HSE06 on r²SCAN geometries run on non-crystalline InGaZnO4, Ga atom (neighbours O at 1.81, 1.84, 1.86 and 1.91 Å; nearest metal Zn at 3.10 Å; 2.97 Å from the defect) at interstitial H (charge 0; as H on metal; nearest metals Zn at 1.6 Å, In at 2.0 Å, Zn at 2.5 Å, Zn at 2.7 Å and Ga at 3.0 Å) (remark: a learned potential made the glass; the structure isn't a minimum in HSE06; this method's Ga and In couplings were 30 to 70% too small in two measured radicals; the isotropic part lacks core polarization; this form is never the stable one in HSE06) finished: isotropic hyperfine coupling a_iso of gallium-69 = -20.2 MHz, smallest-magnitude principal value of the ⁶⁹Ga hyperfine tensor = -19.9 MHz, principal ⁶⁹Ga HFCC (middle in magnitude) = -20.0 MHz, largest-magnitude principal value of the ⁶⁹Ga hyperfine tensor = -20.6 MHz
CCSD(T)//ωB97X-D3(BJ) run on the gas-phase dissociation CH3CHF2 → CH3CHF + F, parent molecule: 1,1-difluoroethane (remark: not checked against measurements) finished: dissociation energy at 0 K = 5.17 eV
r2SCAN meta-GGA run on polar orthorhombic (Pca2_1) ZrO2, Al on 3.12% of cation sites, Ga on 3.12% of cation sites, compensating O vacancies on 1.56% of O sites, fully relaxed, one Zr30AlGaO63 special quasirandom structure (SQS), single-domain, x_1 along the long axis and x_3 along P, with P referenced to fluorite (remark: not checked against measurements) finished: piezoelectric coefficient e31 = -1.53 C m⁻², piezoelectric coefficient e32 = -1.92 C m⁻², piezoelectric coefficient e15 = -0.23 C m⁻², piezoelectric coefficient e24 = 1.08 C m⁻²
HISS run on interstitial H near the interface of SiO2 on the polar faces of GaN, in amorphous SiO2, 0.1 Å from interface 2 with N-face GaN(000-1), bonded to 1 N in charge state +1 and to 1 Si in charge state -1 (remark: one site in one model; shallow levels aren't counted) finished: lowest-energy charge state with the Fermi level at the GaN valence band edge = 1 e, charge state with the lowest formation energy for E_F at the CBM of GaN = -1 e
r²SCAN+rVV10 on rev-vdW-DF2 geometries run on bare α-Al2O3(0001), ordered monolayer of the phosphonic acid C8H19O3P (R-PO(OH)2 → RPO3H* + H*, R = octyl, H* on a surface anion), 2.56 molecules per nm², 1 per cell (remark: this kind of calculation missed its lab check; such changes were mostly too negative; protons moved, so the layer isn't quite the equation's product; includes a rearrangement of the surface) finished: coating-induced vacuum level shift without band bending = -0.30 eV
B2GP-PLYP-D3(BJ)//ωB97X-D3(BJ) run on gas-phase dissociative electron attachment e⁻ + TaF5(NHMe2) → TaF4(NHMe2) + F⁻ (remark: not checked against measurements) finished: reaction threshold energy from thermochemistry at 0 K = 3.00 eV
DFT (PBEsol) run on amorphous SiO2 with 4.1 OH per nm², band of the O-H stretch of hydrogen-bonded OH bonded to Si (the 2nd highest in wavenumber of 3 such; one mode per cell) at the reacting site after the step O-H* + SiMe3(NMe2) → O-SiMe2(NMe2)* + CH4, 1.5 nm² cell (remark: not checked against measurements; one small patch, and a learned potential made the glass; the product may have lower forms) finished: infrared intensity per cell for polarization perpendicular to the surface = 4.3 km/mol
r2SCAN meta-GGA run on W [Im-3m, No. 229], under (123)[-1-11] shear, all other stress components relaxed finished: relative volume change at 19.2% shear strain = 1.3 %, relative volume change at 21% shear strain = 1.5 %
r²SCAN+rVV10 run on Ru(0001) with a quarter monolayer of atomic oxygen adsorbed at hcp hollows in a (2×2) arrangement, O atom (in Cl3MoO; bonded to Mo) of reacted MoOCl4 (split into Cl3MoO (on O and Ru) and Cl (on Ru)), adsorbate coverage of 0.99 per nm² (remark: other products may be lower) finished: d_O-Mo = 1.67 Å, Δz above the uppermost heavy atom of the adsorbate-free surface = 1.7 Å
r²SCAN+rVV10 run on wurtzite AlN with Ca on 16.7% of the cation sites and Si on 16.7% of the cation sites, stress-free, one quasi-random Al32Ca8Si8N48 cell, single domain (remark: not checked against measurements) finished: piezoelectric coefficient e31 = -0.58 C m⁻², piezoelectric coefficient e15 = -0.36 C m⁻², e31,eff of a substrate-clamped thin film = -0.94 C m⁻²
DFT (PBEsol) run on perovskite cell of 8 BaTiO3 units with 7 of its titanium atoms replaced by tin, one quasi-random cell, stress-free, space group Pm-3m, pseudocubic axes a ≤ b ≤ c (remark: the same calculation in PBEsol on the r2SCAN+rVV10 structure missed its lab check; its symmetry isn't settled) finished: clamped-ion permittivity ε_∞,a = 4.97, b-axis optical permittivity = 4.97, high-frequency dielectric constant along c = 4.97
DFT (PBEsol) run on polar Pca2₁ HfO2 containing Sr on 3.12% of cation sites together with compensating O-site vacancies on 1.56% of O sites, (001) thin film under +1% biaxial strain, one quasirandom Hf31SrO63 supercell (remark: not checked against measurements) finished: mean strain-clamped static permittivity, electronic plus ionic = 23.6, ε_⊥ (static, normal to the film plane, fixed strain) = 23.9, one third of the trace of the optical dielectric tensor = 5.07, static relative permittivity ε_r along the long axis a at constant strain = 21.0, static relative permittivity ε_r along the b axis at constant strain = 25.8, clamped static relative permittivity along the polar axis c = 23.9
ωB97M-V/SMD//B3LYP-D4 with 12 explicit outer waters run on [Au(C3H3O4)(OH)(H2O)2]+ (solvent: water), square planar, singlet, ligand bound by 1 carboxyl O, protonated at carboxyl O; ligand, in any protonation state: malonate finished: total IAO charge of the explicit outer hydration shell = 0.47 e
DFT (PBEsol) run on polar Pca2₁ ZrO2 containing Nd on 6.25% of cation sites together with compensating O-site vacancies on 1.56% of O sites, (001) thin film under +2% biaxial strain, one quasirandom Zr30Nd2O63 supercell (remark: not checked against measurements) finished: lattice parameter a = 5.385 Å, cell parameter b = 5.175 Å, c-axis lattice parameter = 5.048 Å
r2SCAN meta-GGA run on TaN [P-6m2], O migration by the interstitial mechanism, at the highest saddle for diffusion along [001], O next to 3 N and 6 Ta finished: nearest O–N separation = 2.04 Å, nearest O–Ta separation = 2.22 Å, separation of the oxygen atom from the closest ideal O-neighboring nitrogen lattice site = 1.70 Å, O jump distance = 2.89 Å
r2SCAN meta-GGA run on monoclinic (P21/c) ZrO2 with Si on 6.25% of the cation sites and uncompensated vacancies on 1.56% of the O sites, stress-free, one quasi-random Zr30Si2O63 cell (remark: not checked against measurements) finished: energy difference from the polar Pca2_1 phase, E − E(Pca2_1) = -42.2 meV per formula unit
LDA on r²SCAN+rVV10 geometries run on isolated slab with 8 metal-atom layers built from bulk P42/nmc Hf0.5Zr0.5O2 in the (100) orientation, Miller indices referred to a 3.6 × 3.6 × 5.2 Å cell, alternating Hf and Zr planes, 1 O replaced by NH per 37 Å² cell on each surface (remark: not checked against measurements) finished: polymorph energy of the bulk from which the slab was cut, measured from the monoclinic (P21/c) bulk = 84.5 meV per cation
DFT (PBEsol) run on L12 ScGa3 [Pm-3m] (remark: not checked against measurements) finished: ρ₀λ figure of merit in the constant-mean-free-path approximation = 9.08 ×10⁻¹⁶ Ω m²
binary-encounter-Bethe (BEB) theory on Hartree-Fock orbitals with an ωB97M-V threshold run on gaseous SiHBr2I, name: dibromoiodosilane (remark: not checked against measurements) finished: maximum total electron ionization cross section σ_max = 15.8 Å², electron energy at the ionization cross section maximum = 60 eV
r²SCAN+rVV10//rev-vdW-DF2 run on SiBr2 adsorbed on Si-terminated tetragonal WSi2(112) (remark: the same calculation in rev-vdW-DF2 missed its lab check) finished: energy of adsorption (negative = exothermic) = -2.68 eV, ΔE_form with HBr, SiH4 and H2 gases as the energy reference = -2.62 eV
ωB97M-V with measured sublimation enthalpies and rev-vdW-DF2's formation energy of the solid run on reaction MoCl5(g) + 13/4 SiH3Cl(g) → MoSi2(s) + 5/4 SiCl4(g) + 13/4 H2(g) + 13/4 HCl(g) (remark: this method missed its lab check) finished: change in enthalpy on reaction, ΔH, at 298 K = -4.38 eV
CCSD(T)//PBE0-D3(BJ) run on gas-phase reaction MoO2Cl2 → MoOCl2 + O (remark: not checked against measurements) finished: bond dissociation enthalpy (BDE) at 298 K = 589.6 kJ mol⁻¹
scalar-relativistic CCSD(T) run on pair of neutral P and Hf atoms in vacuum, head-on impact, CM-frame energies, lowest electronic state obtained (remark: not checked against measurements; lacks spin-orbit coupling, which matters here) finished: minimum internuclear distance at a collision energy of 1 eV = 1.746 Å, minimum internuclear distance at a collision energy of 3 eV = 1.681 Å, minimum internuclear distance at a collision energy of 10 eV = 1.529 Å, minimum internuclear distance at a collision energy of 100 eV = 1.042 Å, minimum internuclear distance at a collision energy of 300 eV = 0.802 Å
transition-state theory on r²SCAN+rVV10 run on hydroxylated monoclinic ZrO2(-111), with 4.5 bridging OH per nm², reaction O-H* + Hf(NMe2)4 → O-Hf(NMe2)3* + HNMe2 (Hf(NMe2)4 = tetrakis(dimethylamido)hafnium) at a full inhibitor layer of butylphosphonic acid (bound by BuPO3H2 + OH* → PC4H10O3* + H2O; 4.5 per nm²), less one molecule per cell,, 1.33 nm² cell, gas at 10 Pa (remark: not checked against measurements; a higher saddle may lie on the way; an unconfirmed saddle; the reference layer relaxed to a lower form; the separated products may be too high; with estimated vibrations) finished: base-10 logarithm of the per-site net rate in s⁻¹ at 150 °C, assuming no competing reactions = -18.4, base-10 logarithm of the per-site net rate in s⁻¹ at 250 °C, assuming no competing reactions = -16.4, base-10 logarithm of the per-site net rate in s⁻¹ at 350 °C, assuming no competing reactions = -15.1